{"formula": "AgAuCl4", "case": "isolated sheet", "xc": "GGA-PBEsol", "electron affinity [eV]": 5.7}
{"formula": "ordered Ag3Ga0.5Al0.5", "sg": "P4/mmm", "case": "neutral silver on the aluminum site, supercell of 32 atoms", "xc": "r²SCAN", "density of states within about 0.4 eV of the Fermi level [states/eV per atom]": 0.270}
{"formula": "(11-20) Zr2TiNbN4 surface", "sg": "P-6m2", "case": "slab thickness = 6.1 Å", "xc": "GGA-PBEsol", "work function [eV]": 3.8}
{"formula": "(010) AgIn2Te3I surface", "sg": "Cm", "case": "slab thickness = 8.9 Å", "xc": "GGA-PBEsol", "calculated smallest direct gap [eV]": 0.790}